r²SCAN run on Ca63Ni24Ta13 metallic glass (remark: a learned potential made the glass) finished: mass density (ρ) = 3.362 g/cm³, average CN = 11.964, average bond length = 3.445 Å, energy of formation ΔE_f = 0.060 eV atom⁻¹
r²SCAN with HSE06's shift run on a-Ta2O5-TeO2 (27.6 mol% TeO2, balance Ta2O5) (remark: a learned potential made the glass) finished: calculated band gap energy by the Tauc method = 4.299 eV, RI at 633 nm = 2.123